First-principles data

With HISS, we obtain for a CaO6PdSe(11-20) slab (P312, no. 149) (5.0 Å film) a valence band maximum below the vacuum level of 8.64 eV.
With DFT (LDA), we obtain for a sheet of TaS2H (R3m) (2 layers) a valence band maximum below the vacuum level of 6.50 eV.
With TASK, we obtain for a Cs2I4Mg(100) slab (I4/mmm, no. 139) (5.8 Å film) a valence band maximum below the vacuum level of 5.51 eV.
Calculations on an AgCaSb(010) slab (Pnma, no. 62) (4.6 Å film) with DFT-HSE06 yield a valence band maximum below the vacuum level of 4.13 eV.
With DFT-r2SCAN, we obtain for an AlAs3In2(110) slab (C2221, no. 20) (16.9 Å film) a valence band maximum below the vacuum level of 4.88 eV.
With DFT (LDA), we obtain for a CdTe3Zn2(010) slab (Imm2, no. 44) (13.2 Å film) a valence band maximum below the vacuum level of 5.40 eV.
With DFT-PBEsol, we obtain for the (010) surface of Y3Sc2AlN6 (C2/m) (9.8 Å film) a valence band maximum below the vacuum level of 3.07 eV.
With DFT-r2SCAN, we obtain for the (110) surface of PdCrO4 (I41md) (6.7 Å film) a valence band maximum below the vacuum level of 6.54 eV.
Calculations on an AlAs2In2Sb(100) slab (I-4m2, no. 119) (4.3 Å film) with DFT-HSE06 yield a valence band maximum below the vacuum level of 5.15 eV.
Calculations on a BiFrPb(010) slab (Imm2, no. 44) (14.3 Å film) with optPBE-vdW yield a valence band maximum below the vacuum level of 3.58 eV.
With PBEsol+D3, we obtain for an As2BRb3(110) slab (C2/c, no. 15) (6.5 Å film) a valence band maximum below the vacuum level of 2.28 eV.
With TM, we obtain for a Ga4O8Si(110) slab (C2/m, no. 12) (8.5 Å film) a valence band maximum below the vacuum level of 7.33 eV.
Calculations on a CdSe4Sn3(110) slab (P4/mmm, no. 123) (11.8 Å film) with BLYP yield a valence band maximum below the vacuum level of 3.93 eV.
Calculations on the (001) surface of LuVO4 (lutetium vanadate) (P2/c, no. 13) (5.1 Å film) with HISS yield a valence band maximum below the vacuum level of 9.26 eV.
With HSEsol, we obtain for a F8Ni2SrZn(010) slab (Cmmm, no. 65) (10.5 Å film) a valence band maximum below the vacuum level of 8.13 eV.
Calculations on an AlGa2N3(100) slab (Cmc21, no. 36) (14.2 Å film) with DFT (LDA) yield a valence band maximum below the vacuum level of 6.24 eV.
Calculations on an AuBiSr(11-20) slab (P63mc, no. 186) (4.8 Å film) with DFT-PBEsol yield a valence band maximum below the vacuum level of 3.81 eV.
Calculations on the (100) surface of Tl2HSBr (P21/m) (18.0 Å film) with DFT (LDA) yield a valence band maximum below the vacuum level of 5.05 eV.
With DFT-HSE06, we obtain for a CdCu2GeSSe3(010) slab (Cm, no. 8) (8.0 Å film) a valence band maximum below the vacuum level of 6.12 eV.
Calculations on a GeSn4Te5(100) slab (I4, no. 79) (4.9 Å film) with DFT-HSE06 yield a valence band maximum below the vacuum level of 4.57 eV.
Calculations on a CdS3SeZn3(010) slab (Cm, no. 8) (5.9 Å film) with DFT (LDA) yield a valence band maximum below the vacuum level of 6.34 eV.
Calculations on a sheet of Pt2S3Se (Cm) (1 layer) with HSE06+D3 (remark: doubtful) yield a valence band maximum below the vacuum level of 6.93 eV.
With mTASK, we obtain for a CsPdRbS2(010) slab (Imm2, no. 44) (11.0 Å film) a valence band maximum below the vacuum level of 3.51 eV.
Calculations on a MgN2Zn2(10-11) slab (P-3m1, no. 164) (5.1 Å film) with PBEsol+D3 yield a valence band maximum below the vacuum level of 3.59 eV.